DFT results

indium zinc oxide (amorphous, 5 In per 1 Zn), O atom (neighbours In at 2.14 Å (which has 6 O), In at 2.14 Å (5 O), Zn at 2.15 Å (5 O), In at 2.25 Å (6 O)), melt-quench model no. 6, without defects, 1 eV smearing, energy calibration from the experimental ZnO peak position; LAK with a full core hole on r²SCAN geometries (remark: such values missed their lab check; a learned potential made the glass); oxygen K-edge XAS onset (0.25 Mb cross-section threshold): 531.43 eV; E$_{centroid}$ (O K-edge XAS, 528–548 eV): 538.29 eV; energy of the 1st of 3 peaks in the oxygen K-edge X-ray absorption spectrum: 533.1 eV; energy of the 2nd of 3 peaks in the O K-edge XANES: 539.2 eV; hν at O K-edge XAS peak 3 of 3: 546.4 eV
low-density a-InGaZnO$_4$ model with ρ = 5.53 g·cm⁻³, O atom (neighbours Ga at 1.84 Å (which has 4 O), Zn at 1.92 Å (4 O), In at 2.07 Å (5 O)), melt-quench model no. 8, without defects, 1 eV smearing, energy calibration from the experimental ZnO peak position; r²SCAN with a full core hole (remark: such values missed their lab check; a learned potential made the glass); oxygen K-edge XAS onset (0.25 Mb cross-section threshold): 532.48 eV; E$_{centroid}$ (O K-edge XAS, 528–548 eV): 538.43 eV; position of the only O K-edge absorption peak: 535.0 eV
gallium zinc oxide (amorphous, 2 Ga per 1 Zn), O atom (neighbours Ga at 1.83 Å (which has 4 O), Ga at 1.86 Å (4 O), Zn at 1.89 Å (4 O)), melt-quench model no. 5, without defects, 1 eV smearing, energy calibration from the experimental ZnO peak position; r²SCAN with half a core hole (remark: such values missed their lab check; a learned potential made the glass); oxygen K-edge XAS onset (0.25 Mb cross-section threshold): 533.44 eV; E$_{centroid}$ (O K-edge XAS, 528–548 eV): 539.25 eV; energy of the 1st of 2 peaks in the oxygen K-edge X-ray absorption spectrum: 537.3 eV; energy of the 2nd of 2 peaks in the O K-edge XANES: 543.4 eV
amorphous In-Ga-Zn-O (In:Ga:Zn = 1:3:6), O atom (neighbours Zn at 1.92 Å (which has 4 O), Zn at 2.03 Å (5 O), Zn at 2.08 Å (4 O), In at 2.24 Å (6 O)), melt-quench model no. 5, without defects, 1 eV smearing, energy calibration from the experimental ZnO peak position; LAK with a full core hole on r²SCAN geometries (remark: such values missed their lab check; a learned potential made the glass); oxygen K-edge XAS onset (0.25 Mb cross-section threshold): 531.82 eV; E$_{centroid}$ (O K-edge XAS, 528–548 eV): 538.30 eV; energy of the 1st of 2 peaks in the oxygen K-edge X-ray absorption spectrum: 533.9 eV; energy of the 2nd of 2 peaks in the O K-edge XANES: 537.9 eV
am-In$_2$O$_3$, O atom (neighbours In at 2.05 Å (which has 6 O), In at 2.13 Å (6 O), In at 2.14 Å (6 O)), melt-quench model no. 6, without defects, 1 eV smearing, energy calibration from the experimental ZnO peak position; r²SCAN with a full core hole (remark: such values missed their lab check; a learned potential made the glass); oxygen K-edge XAS onset (0.25 Mb cross-section threshold): 531.39 eV; E$_{centroid}$ (O K-edge XAS, 528–548 eV): 538.14 eV; energy of the 1st of 2 peaks in the oxygen K-edge X-ray absorption spectrum: 532.8 eV; energy of the 2nd of 2 peaks in the O K-edge XANES: 536.9 eV
gallium zinc oxide (amorphous, 5 Ga per 1 Zn), O atom (neighbours Ga at 1.81 Å (which has 4 O), Ga at 1.82 Å (4 O), Zn at 2.07 Å (4 O); 3.41 Å from the defect) at an O vacancy (charge 0; the missing O was bonded to 2 Ga and 1 Zn; nearest metals Ga at 1.2 Å, Ga at 1.6 Å, Zn at 2.5 Å, Ga at 3.1 Å and Ga at 3.3 Å), broadening = 1 eV, energy calibrated to expt. ZnO peak; LAK with a full core hole on r²SCAN geometries (remark: such values missed their lab check; a learned potential made the glass); oxygen K-edge XAS onset (0.25 Mb cross-section threshold): 532.44 eV; E$_{centroid}$ (O K-edge XAS, 528–548 eV): 538.56 eV; position of the only O K-edge absorption peak: 534.7 eV
amorphous In-Ga-Zn-O (In:Ga:Zn = 1:1:4), O atom (neighbours Zn at 1.93 Å (which has 4 O), Zn at 1.97 Å (4 O), Zn at 2.01 Å (5 O), Zn at 2.01 Å (4 O)), melt-quench model no. 5, without defects, 1 eV smearing, energy calibration from the experimental ZnO peak position; r²SCAN with half a core hole (remark: such values missed their lab check; a learned potential made the glass); oxygen K-edge XAS onset (0.25 Mb cross-section threshold): 531.57 eV; E$_{centroid}$ (O K-edge XAS, 528–548 eV): 539.26 eV; energy of the 1st of 3 peaks in the oxygen K-edge X-ray absorption spectrum: 533.4 eV; energy of the 2nd of 3 peaks in the O K-edge XANES: 536.8 eV; hν at O K-edge XAS peak 3 of 3: 541.7 eV
amorphous In-Ga-Zn-O (In:Ga:Zn = 3:2:1), O atom (neighbours Ga at 1.91 Å (which has 5 O), In at 2.10 Å (6 O), In at 2.18 Å (6 O), In at 2.20 Å (6 O)), melt-quench model no. 5, without defects, 1 eV smearing, energy calibration from the experimental ZnO peak position; r²SCAN with a full core hole (remark: such values missed their lab check; a learned potential made the glass); oxygen K-edge XAS onset (0.25 Mb cross-section threshold): 532.24 eV; E$_{centroid}$ (O K-edge XAS, 528–548 eV): 539.01 eV; energy of the 1st of 3 peaks in the oxygen K-edge X-ray absorption spectrum: 534.2 eV; energy of the 2nd of 3 peaks in the O K-edge XANES: 539.2 eV; hν at O K-edge XAS peak 3 of 3: 542.5 eV
amorphous Ga-Zn oxide (Ga:Zn = 1:2), O atom (neighbours Zn at 1.86 Å (which has 2 O), Zn at 1.90 Å (4 O), Zn at 2.05 Å (4 O), Zn at 2.10 Å (4 O); 2.67 Å from the defect) at an O vacancy (charge 0; the missing O was bonded to 1 Ga and 3 Zn; nearest metals Zn at 1.4 Å, Ga at 1.7 Å, Zn at 2.5 Å, Zn at 2.7 Å and Zn at 2.8 Å), 1 eV broadening, energy scale calibrated to ZnO's measured peak; r²SCAN with a full core hole (remark: such values missed their lab check; a learned potential made the glass); oxygen K-edge XAS onset (0.25 Mb cross-section threshold): 531.91 eV; E$_{centroid}$ (O K-edge XAS, 528–548 eV): 538.74 eV; energy of the 1st of 2 peaks in the oxygen K-edge X-ray absorption spectrum: 534.6 eV; energy of the 2nd of 2 peaks in the O K-edge XANES: 536.7 eV
indium zinc oxide (amorphous, 2 In per 1 Zn), O atom (neighbours Zn at 1.96 Å (which has 4 O), In at 2.16 Å (5 O), In at 2.31 Å (5 O), In at 2.38 Å (6 O); 2.37 Å from the defect) at an O vacancy (charge +2; the missing O was bonded to 4 In; nearest metals In at 2.0 Å, In at 2.1 Å, In at 2.3 Å, In at 2.6 Å and In at 3.4 Å), broadening = 1 eV, energy calibrated to expt. ZnO peak; r²SCAN with half a core hole (remark: such values missed their lab check; a learned potential made the glass); oxygen K-edge XAS onset (0.25 Mb cross-section threshold): 530.79 eV; E$_{centroid}$ (O K-edge XAS, 528–548 eV): 538.09 eV; energy of the 1st of 4 peaks in the oxygen K-edge X-ray absorption spectrum: 534.0 eV; energy of the 2nd of 4 peaks in the O K-edge XANES: 535.3 eV; hν at O K-edge XAS peak 3 of 4: 537.4 eV; X-ray absorption peak energy E$_p$ (O K edge, 4th of 4 peaks): 543.8 eV
amorphous In-Ga-Zn-O (In:Ga:Zn = 1:1:2), O atom (neighbours Zn at 1.86 Å (which has 4 O), Zn at 1.99 Å (4 O), Zn at 2.01 Å (4 O), Zn at 2.18 Å (5 O)), melt-quench model no. 6, without defects, 1 eV smearing, energy calibration from the experimental ZnO peak position; r²SCAN with half a core hole (remark: such values missed their lab check; a learned potential made the glass); oxygen K-edge XAS onset (0.25 Mb cross-section threshold): 531.81 eV; E$_{centroid}$ (O K-edge XAS, 528–548 eV): 538.94 eV; energy of the 1st of 3 peaks in the oxygen K-edge X-ray absorption spectrum: 534.5 eV; energy of the 2nd of 3 peaks in the O K-edge XANES: 540.0 eV; hν at O K-edge XAS peak 3 of 3: 545.8 eV
indium zinc oxide (amorphous, 1 In per 5 Zn), O atom (neighbours Zn at 1.91 Å (which has 4 O), Zn at 1.93 Å (4 O), In at 2.02 Å (5 O)), melt-quench model no. 6, without defects, 1 eV smearing, energy calibration from the experimental ZnO peak position; LAK with a full core hole on r²SCAN geometries (remark: such values missed their lab check; a learned potential made the glass); oxygen K-edge XAS onset (0.25 Mb cross-section threshold): 531.30 eV; E$_{centroid}$ (O K-edge XAS, 528–548 eV): 538.73 eV; energy of the 1st of 4 peaks in the oxygen K-edge X-ray absorption spectrum: 533.8 eV; energy of the 2nd of 4 peaks in the O K-edge XANES: 537.4 eV; hν at O K-edge XAS peak 3 of 4: 539.2 eV; X-ray absorption peak energy E$_p$ (O K edge, 4th of 4 peaks): 546.5 eV
amorphous Ga2O3, O atom (neighbours Ga at 1.77 Å (which has 4 O), Ga at 1.78 Å (4 O); 1.89 Å from the defect) at an O vacancy (charge +2; the missing O was bonded to 3 Ga; nearest metals Ga at 2.4 Å, Ga at 2.7 Å, Ga at 2.8 Å, Ga at 3.0 Å and Ga at 3.0 Å), 1 eV broadening, energy scale calibrated to ZnO's measured peak; r²SCAN with a full core hole (remark: such values missed their lab check; a learned potential made the glass); oxygen K-edge XAS onset (0.25 Mb cross-section threshold): 531.35 eV; E$_{centroid}$ (O K-edge XAS, 528–548 eV): 538.74 eV; energy of the 1st of 4 peaks in the oxygen K-edge X-ray absorption spectrum: 535.9 eV; energy of the 2nd of 4 peaks in the O K-edge XANES: 538.0 eV; hν at O K-edge XAS peak 3 of 4: 541.4 eV; X-ray absorption peak energy E$_p$ (O K edge, 4th of 4 peaks): 545.6 eV
amorphous In-Ga-Zn-O (In:Ga:Zn = 2:3:1), O atom (of a hydroxyl; neighbours Ga at 2.03 Å (which has 5 O), Ga at 2.05 Å (6 O), Ga at 2.28 Å (6 O); H at 0.978 Å; 0.98 Å from the defect) at interstitial H (charge +1; as a hydroxyl; nearest metals Ga at 2.4 Å, Ga at 2.5 Å, In at 2.7 Å, Ga at 2.9 Å and Ga at 3.0 Å), broadening = 1 eV, energy calibrated to expt. ZnO peak; LAK with a full core hole on r²SCAN geometries (remark: such values missed their lab check; a learned potential made the glass); oxygen K-edge XAS onset (0.25 Mb cross-section threshold): 534.55 eV; E$_{centroid}$ (O K-edge XAS, 528–548 eV): 539.56 eV; energy of the 1st of 2 peaks in the oxygen K-edge X-ray absorption spectrum: 536.5 eV; energy of the 2nd of 2 peaks in the O K-edge XANES: 540.6 eV
indium gallium oxide (amorphous, 1 In per 2 Ga), random O atom, defect-free; r²SCAN with half a core hole (remark: such values missed their lab check; a learned potential made the glass); O K-edge absorption onset averaged over the 8 sites bonded to 2 In and 2 Ga (0.25 Mb threshold, 1 eV broadening, calibrated to the measured ZnO peak): 532.19 eV; O K-edge absorption onset averaged over the 4 sites bonded to 3 In and 1 Ga (0.25 Mb threshold, 1 eV broadening, calibrated to the measured ZnO peak): 531.93 eV; O K-edge absorption onset averaged over the 21 sites bonded to 1 In and 2 Ga (0.25 Mb threshold, 1 eV broadening, calibrated to the measured ZnO peak): 532.47 eV; 64-site mean of the normalised first moment M$_1$/M$_0$ of the O K-edge XAS (528–548 eV integration window, 1 eV broadening, calibrated against the measured ZnO peak): 539.03 eV; normalized first moment of the O K-edge XAS over 528–548 eV (1 eV broadening, energy axis aligned to the experimental ZnO peak, lowest of 64 sites): 538.25 eV; max E$_{centroid}$ across 64 sites for O K-edge XAS (528–548 eV, 1 eV broadening, calibrated on the measured ZnO peak): 540.00 eV
gallium zinc oxide (amorphous, 1 Ga per 1 Zn), O atom (neighbours Ga at 1.99 Å (which has 5 O), Zn at 2.00 Å (6 O), Zn at 2.04 Å (4 O), Ga at 2.05 Å (5 O)), melt-quench model no. 4, without defects, 1 eV smearing, energy calibration from the experimental ZnO peak position; r²SCAN with a full core hole (remark: such values missed their lab check; a learned potential made the glass); oxygen K-edge XAS onset (0.25 Mb cross-section threshold): 532.10 eV; E$_{centroid}$ (O K-edge XAS, 528–548 eV): 538.91 eV; energy of the 1st of 2 peaks in the oxygen K-edge X-ray absorption spectrum: 533.7 eV; energy of the 2nd of 2 peaks in the O K-edge XANES: 539.9 eV
amorphous In-Ga-Zn-O (In:Ga:Zn = 3:1:1), O atom (neighbours Ga at 1.85 Å (which has 4 O), In at 2.08 Å (6 O), In at 2.14 Å (5 O), In at 2.59 Å (5 O)), melt-quench model no. 8, without defects, 1 eV smearing, energy calibration from the experimental ZnO peak position; LAK with a full core hole on r²SCAN geometries (remark: such values missed their lab check; a learned potential made the glass); oxygen K-edge XAS onset (0.25 Mb cross-section threshold): 532.36 eV; E$_{centroid}$ (O K-edge XAS, 528–548 eV): 538.36 eV; energy of the 1st of 2 peaks in the oxygen K-edge X-ray absorption spectrum: 534.1 eV; energy of the 2nd of 2 peaks in the O K-edge XANES: 537.3 eV
gallium zinc oxide (amorphous, 1 Ga per 5 Zn), O atom (neighbours Zn at 1.95 Å (which has 4 O), Zn at 1.96 Å (4 O), Zn at 2.00 Å (4 O), Ga at 2.11 Å (5 O)), melt-quench model no. 3, without defects, 1 eV smearing, energy calibration from the experimental ZnO peak position; r²SCAN with a full core hole (remark: such values missed their lab check; a learned potential made the glass); oxygen K-edge XAS onset (0.25 Mb cross-section threshold): 532.20 eV; E$_{centroid}$ (O K-edge XAS, 528–548 eV): 538.66 eV; energy of the 1st of 2 peaks in the oxygen K-edge X-ray absorption spectrum: 534.3 eV; energy of the 2nd of 2 peaks in the O K-edge XANES: 543.9 eV
amorphous In-Ga-Zn-O (In:Ga:Zn = 1:4:1), O atom (neighbours Ga at 1.85 Å (which has 5 O), Ga at 1.86 Å (4 O), Zn at 2.05 Å (5 O), Ga at 2.07 Å (6 O)), melt-quench model no. 7, without defects, 1 eV smearing, energy calibration from the experimental ZnO peak position; r²SCAN with half a core hole (remark: such values missed their lab check; a learned potential made the glass); oxygen K-edge XAS onset (0.25 Mb cross-section threshold): 533.43 eV; E$_{centroid}$ (O K-edge XAS, 528–548 eV): 539.85 eV; energy of the 1st of 5 peaks in the oxygen K-edge X-ray absorption spectrum: 535.2 eV; energy of the 2nd of 5 peaks in the O K-edge XANES: 537.3 eV; hν at O K-edge XAS peak 3 of 5: 541.5 eV; X-ray absorption peak energy E$_p$ (O K edge, 4th of 5 peaks): 543.4 eV
indium gallium oxide (amorphous, 3 In per 1 Ga), O atom (neighbours Ga at 1.82 Å (which has 5 O), Ga at 1.96 Å (6 O), In at 2.13 Å (6 O), In at 2.38 Å (6 O)), melt-quench model no. 8, without defects, 1 eV smearing, energy calibration from the experimental ZnO peak position; LAK with a full core hole on r²SCAN geometries (remark: such values missed their lab check; a learned potential made the glass); oxygen K-edge XAS onset (0.25 Mb cross-section threshold): 532.68 eV; E$_{centroid}$ (O K-edge XAS, 528–548 eV): 538.85 eV; energy of the 1st of 3 peaks in the oxygen K-edge X-ray absorption spectrum: 534.6 eV; energy of the 2nd of 3 peaks in the O K-edge XANES: 537.3 eV; hν at O K-edge XAS peak 3 of 3: 541.4 eV